compound; space group; system; functional; remark; result
ordered Cd₀.₅Mg₀.₅Se; Pmc2₁, no. 26; -; HSE12s; without LO-TO splitting; ω_max(Γ) 288 1/cm
ordered Ga₁.₅Al₁.₅BAs₄; R3m, no. 160; with the lattice vectors of Ga₃Al₃B₂P₈; HSE06; -; computed bandgap 1.03 eV